r²SCAN gives monoclinic titanium molybdenum boride (Ti₃MoB₄) (Pm) a formation energy of -0.88 eV/atom. the study of adsorption in HSE06 (starting from r²SCAN+rVV10's structures) predicts that the (1 0 1) surface of CuInSnS₄ thiospinel (Imma) has an adsorption energy of H by HSE06 of -1.28 eV. r²SCAN gives the (2 1 1) surface of cubic HoIn intermetallic (Pm-3m) a surface energy of 1.05 J/m2. r²SCAN predicts that the (11-23) surface of rhombohedral vanadium nitride (V₃N₂) (R-3c) (remark: on (11−23), O next to V, H to N) has an energy of H2O's fragments side by side in r2SCAN of -2.05 eV.